Simulation summary

According to HISS, a sheet of orthorhombic Pd2S3 in Pmmn (1 monolayer) (remark: doubtful: this k-mesh is coarse for a metal) has a conduction band minimum below the vacuum level of 4.31 eV.